DFT results

r²SCAN run on SrNiGeO4 in Pnma finished: maximum spin magnetic moment on a single atom = 1.690 μ_B
LDA run on MnS in R-3m finished: maximum spin magnetic moment on a single atom = 4.059 μ_B; vs measured: MnS (α, Fm-3m): ordered moment = 5 μB (for Mn, low temperature, neutron diffraction)
HSE06 run on SmSbTe in P4/nmm (remark: doubtful: the run may have ended in a false, metastable or unconverged electronic or spin state) finished: maximum spin magnetic moment on a single atom = 5.035 μ_B
PBE+U run on sodium nickel fluoride (Na3Ni2F7) in I4/mmm finished: maximum spin magnetic moment on a single atom = 1.820 μ_B